Computed values

PET-OMAD-S (machine-learned potential) gives a Pb dopant on an Ag site in stannite SnZnAg₂S₄ (on 1 of 8 sublattice sites) a substitutional energy of 0.40 eV. HSE gives a Si dopant on an As site (site 1 of 2) in Al₈P₃As₂Sb₃ [Cm] (on 1 of 4 sublattice sites) a substitutional energy of 2.22 eV. SevenNet-l3i5 (machine-learned potential) predicts that a Si dopant on an Al site (site 2 of 2) in Al₂In₃Sb₅ [R3m] (on 1 of 8 sublattice sites) has a substitutional energy of 0.97 eV. MS-B86bl gives a Zr dopant on a Ti site in Al₃Ti [C2/m] (on 1 of 9 sublattice sites) (remark: doubtful: it includes the strain energy of another functional's geometry) a substitutional energy of 0.18 eV. BEEF-vdW predicts that a Ru dopant on a Ta site (site 1 of 2) in 6R-TaSe₂ [R3m] (on 1 of 8 sublattice sites) (remark: doubtful: it includes the strain energy of another functional's geometry) has a substitutional energy of 0.69 eV. LDA gives a Ga dopant on a Cd site (site 5 of 6) in Cd₆Se₅Te [Pm] (on 1 of 12 sublattice sites) (remark: doubtful: it includes the strain energy of another functional's geometry) a substitutional energy of 0.37 eV. GGA-PBEsol gives Au substituting for Sn in Ruddlesden-Popper Ba2SnO4 [I4/mmm] (1 in 5) a substitutional energy of 5.85 eV. MACE-MPA-0 (machine-learned potential) predicts that Ni substituting for Pt in Pt6Ga8Ge [R-3] (1 in 12) has a substitutional energy of 0.58 eV. LDA gives a Zr dopant on a Cd site in CdTe (on 1 of 16 sublattice sites) a substitutional energy of 1.12 eV. HSE predicts that a Hf dopant on a Zr site in Ta₃ZrC₄ [Pmmm] (on 1 of 4 sublattice sites) (remark: doubtful: it includes the strain energy of another functional's geometry) has a substitutional energy of -0.10 eV. r²SCAN gives an I dopant on a Br site in CuCs₂BrCl₆ [I4/mmm] (on 1 of 4 sublattice sites) a substitutional energy of -0.19 eV. r²SCAN predicts that a P dopant on a S site (site 2 of 4) in Sn₃ZrS₆Te₂ [Cm] (on 1 of 12 sublattice sites) has a substitutional energy of 1.44 eV.